Calculated properties

Sc2S3 [No. 15]
functional: r²SCAN shifted to the HSE06 gap
calculated offset of the absorption onset above the band gap: 0.52 eV
direct absorption onset at α = 10 μm⁻¹: 3.02 eV
direct absorption coefficient at 589 nm: 0.00 per μm
ideal solar cell efficiency η (thickness L = 0.5 μm, direct absorption): 9.8 %

Nb2CrMn3 [R-3m]
functional: DFT (r2SCAN)
4d-projected electron count per Nb site in the occupied bands: 4.3
Nb 4d-band center vs. E_F (occupied states): -2.21 eV
3d-projected electron count per Cr site in the occupied bands: 5.1
Cr 3d-band center vs. E_F (occupied states): -2.43 eV
3d-projected electron count per Mn site in the occupied bands: 5.8
Mn 3d-band center vs. E_F (occupied states): -2.38 eV

La3Al4 [No. 71]
functional: DFT (r2SCAN)
d_NN(Al–Al): 2.57 Å
NN La–Al separation: 3.28 Å

C16H12N2S3 [No. 2]
functional: r²SCAN+rVV10
3p-projected electron count per S site in the occupied bands: 3.9
barycentre of the filled part of the S 3p band referenced to the valence band edge E_v: -2.95 eV